Calculated properties

Compound & Space group & Functional & Formation energy from the elements [eV per atom] \\
\hline
Hf3ZrCN3 & R3m & PBE & -1.54 \\